Calculated properties

BaCaCdAsBi in #36; r2SCAN meta-GGA; heat of formation: -1.0 eV/atom
Ga₆Y₆Se₂S in #12; BEEF-vdW (remark: doubtful: it includes the strain energy of another functional's geometry); heat of formation: -1.2 eV/atom